Calculated properties

[DFT-PBEsol] BaSrAuAg in F4̄3m: lowest ω_opt(Γ) (< 0 if imaginary) = 45.95 1/cm, electron-phonon mass enhancement parameter λ = 0.441, electron mean free path at 300 K = 5.883 nm
[DFT-HSE06] Nb₆RhPt in Pm3̄: mean density of states in a window of roughly ±0.4 eV centred on E_F = 0.693 states/eV per atom
[DFT-r2SCAN] Ti₂RuZn in P4/mmm, +1% [001] uniaxial strain (remark: without LO-TO splitting): highest optical phonon frequency at Γ = 309 1/cm
[M06] Sc₂S₂Se in Immm, -1% [001] uniaxial strain: theoretical E_g = 2.86 eV
[r²SCAN-L] CoNi₅ in P4/mmm: net magnetization = 0.82 μ_B/atom
[BLYP] CdPb₃S₄ in Pm3̄m: B_0 = 48 GPa
[LDA+SOC] Th₂N₂Se in P3̄m1: formation energy per atom = -2.13 eV/atom
[DFT-r2SCAN] MgTaIr₂ in P4/mmm: density = 15.68 g cm⁻³, mean distance to the closest neighbouring atom = 2.729 Å, a-axis lattice constant = 3.006 Å, unit-cell parameter c = 6.909 Å, mean Ir-site bond distance (CN = 14) = 2.918 Å
[PBE0+SOC] Pb₂TeI₂ in R3̄m: theoretical E_g = 1.74 eV
[DFT-r2SCAN] CdSnSiO₅ in C2/c: theoretical E_g = 3.08 eV
[DFT-HSE06] wurtzite BAs, under 12 GPa pressure: theoretical lowest direct band-gap energy E_dir = 3.423 eV [experimental value: BAs (F-43m) at ambient pressure: smallest direct gap = 4.12 eV (298 K, ellipsometry)]
[DFT-HSE06] Pd₂AgZn in Fm3̄m, under 12 GPa pressure: volume per atom = 14.2 Å^3/atom